First-principles data

DFT-LDA run on AlBi2Pd3Cl2 (I-4m2, no. 119) finished: calculated energy gap = 0.0 eV
DFT-LDA run on CdMnSb2S2 (Pm, no. 6) finished: calculated energy gap = 0.0 eV
r2SCAN meta-GGA run on spinel TiCrCuS4 (Imma, no. 74), +1% biaxial strain in the (100) plane finished: calculated energy gap = 0.0 eV
rVV10 run on Sn3NbSe8 (Cmmm, no. 65), at 1 GPa finished: calculated energy gap = 0.0 eV
HSE06@PBE run on Ga2B3P5 (Imm2), -1.2% uniaxial strain along [001] finished: calculated energy gap = 1.2 eV
DFT (PBE) run on Si2P2O (Cmc21, no. 36), +2% biaxial strain in the (001) plane, other dimensions held finished: calculated energy gap = 1.6 eV
PBEsol0 run on 10H-ZnS (P63mc), at 4.5 GPa finished: calculated energy gap = 4.1 eV; vs observed: ZnS (β, F-43m) at ambient pressure: band gap = 3.6 eV (0 K)
HSE06@PBE run on layered alpha-lithium aluminate finished: calculated energy gap = 8.7 eV